DFT results

At the HSE12 level, CaLaTe2 (P4/mmm) shows a DOS within ~0.4 eV of EF of 0.304 states/eV per atom.

At the LAK level, LaPt4 (No. 139) shows a DOS within ~0.4 eV of EF of 1.107 states/eV per atom.

At the rev-vdW-DF2 level, HfMoTa2O8 (No. 10) (SL with (m, n) = (2, 2)) shows a DOS within ~0.4 eV of EF of 0.233 states/eV per atom.

According to r2SCAN-L, ordered WSi0.5Ge1.5 (No. 38) has a DOS within ~0.4 eV of EF of 0.225 states/eV per atom.